r2SCAN predicts that PtAg₂O₃ in Cm (temperature: 300) has a κL,c(300 K) from DFT (r2SCAN) + phonon BTE of 3.47 W m-1 K-1.